Computed values

crystal; symmetry; functional; remark; onset of direct absorption at 1 per μm [eV]; calculated onset above band gap [eV]; onset of direct absorption at 10 per μm [eV]; direct absorption at 589 nm [per μm]; efficiency of an ideal solar cell 0.5 μm thick by direct absorption [%]
C10H10O5Pb; P-1; r²SCAN+rVV10 shifted to the HSE06 gap; -; 4.81; 0.14; 5.28; 0.00; 0.0
CsZnF3; P6_3/mmc; r²SCAN shifted to the HSE06 gap; -; 8.36; 1.08; 8.88; 0.00; 0.0
Cs2KPb2Cl7; I4/mmm; r²SCAN+rVV10 shifted to the HSE06 gap; -; 3.22; 0.00; 3.80; 0.00; 2.7
CsNa2CuCl4; Cmcm; r²SCAN+rVV10 shifted to the HSE06 gap; -; 4.46; 0.16; 6.50; 0.00; 0.0
LiBaPO4; P31c; r²SCAN shifted to the HSE06 gap; -; 7.46; 1.09; 7.65; 0.00; 0.0
C7H10Cl3NO4; P3_1; r²SCAN+rVV10 shifted to the HSE06 gap; -; 5.86; 0.07; 6.28; 0.00; 0.0
BaSr2Ge3S9; P-1; r²SCAN+rVV10 shifted to the HSE06 gap; -; 3.68; 0.28; 3.93; 0.00; 0.8
CrSO4·3H2O; Cc; r²SCAN+U shifted to the HSE06 gap; -; 5.59; 1.10; 7.82; 0.00; 0.0
Na2TiCl4; Pbam; r²SCAN+U shifted to the HSE06 gap; -; 3.95; 1.00; 6.25; 0.00; 0.6
AgPbCl3; Cm; r²SCAN+rVV10 shifted to the HSE06 gap; -; 4.03; 0.15; 4.12; 0.00; 0.0
NaCaLaCl6; P-31c; r²SCAN+rVV10 shifted to the HSE06 gap; -; 6.42; 0.26; 6.93; 0.00; 0.0
PbHgMnCl6; P-31c; r²SCAN+U+rVV10 shifted to the HSE06 gap; -; 3.61; 0.13; 4.72; 0.00; 0.8
KNaNpCl6; P-31c; r²SCAN+rVV10 shifted to the HSE06 gap; -; 3.74; 0.05; 4.93; 0.00; 0.3
Na2NdBiS4; P2/m; r²SCAN shifted to the HSE06 gap; 4f levels left out; 3.00; 0.39; 3.62; 0.00; 4.3
Na2LaAcSe4; P2/m; r²SCAN+rVV10 shifted to the HSE06 gap; -; 3.37; 0.48; 3.47; 0.00; 1.6
C13H12N4O; P-1; r²SCAN+rVV10 shifted to the HSE06 gap; -; 3.69; 0.09; 3.89; 0.00; 0.6
Rb5TaS4F2; Amm2; r²SCAN+rVV10 shifted to the HSE06 gap; -; 4.06; 0.03; 4.26; 0.00; 0.0
GdDySe2I2; Pmm2; r²SCAN+rVV10 shifted to the HSE06 gap; 4f levels left out; 3.27; 0.22; 3.52; 0.00; 2.4
Sn5F12; P2_1/c; r²SCAN shifted to the HSE06 gap; -; 4.68; 0.08; 5.35; 0.00; 0.0
Li4HoEr3S8; R-3m; r²SCAN shifted to the HSE06 gap; 4f levels left out; 3.94; 1.03; 4.00; 0.00; 0.1
Sc4Ti3O12; P-1; r²SCAN shifted to the HSE06 gap; -; 4.63; 0.10; 4.85; 0.00; 0.0
Na2FeAlO4; P2/m; r²SCAN+U shifted to the HSE06 gap; -; 3.78; 0.70; 4.09; 0.00; 0.6
BaIn2Se4; Cccm; r²SCAN+rVV10 shifted to the HSE06 gap; -; 2.87; 0.05; 3.43; 0.00; 5.9
SrZnBr4; I4_1/a; r²SCAN+rVV10 shifted to the HSE06 gap; -; 4.74; 0.04; 5.28; 0.00; 0.0